Computed values

formula & space group & system & functional & remark & result \\
\hline
baddeleyite (ZrO2) & - & Ge_Zr-Si_Zr & HSE & - & (+1/0) defect level above the top of the valence band 0.84 eV; (+1/0) defect level below the bottom of the conduction band 4.37 eV; (0/-2) defect level above the top of the valence band 3.63 eV; (0/-2) defect level below the bottom of the conduction band 1.58 eV \\
TiAs2O7 & C2/c, monoclinic & point defect O_i & r2SCAN with HSE06 band edges & - & (+2/+1) defect level above the top of the valence band 1.06 eV; (+2/+1) defect level below the bottom of the conduction band 3.52 eV; (+1/0) defect level above the top of the valence band 2.16 eV; (+1/0) defect level below the bottom of the conduction band 2.42 eV; (0/-2) defect level above the top of the valence band 2.57 eV; (0/-2) defect level below the bottom of the conduction band 2.01 eV \\
cubic antiperovskite Ca3GeO & Pm-3m, cubic & point defect F_O & r2SCAN with HSE06 band edges & - & (+1/0) defect level above the top of the valence band 0.48 eV; (+1/0) defect level below the bottom of the conduction band 0.00 eV \\
Ca2Sb2S5 & P2_1/c, monoclinic & point defect Li_Ca, 4e site (0.11, 0.22, 0.31) & HSE & further charges may be stable & (+1/-1) defect level above the top of the valence band 0.11 eV; (+1/-1) defect level below the bottom of the conduction band 2.03 eV \\